When the reaction SiI3OCH(CH2N(CH3)2)(CH3)* → dmap* + SiI3* on Ni/Si-terminated NiSi(010) (axes b < a < c) (dmap: 1-dimethylamino-2-propoxide) is calculated with RPBE//rev-vdW-DF2 (remark: the path may rise further; it probably has a faster way to split; may include a sideways shift of the top layer, which this method favours; only an estimate, as no saddle converged), the E_TS relative to the gas-phase reactant is 0.71 eV.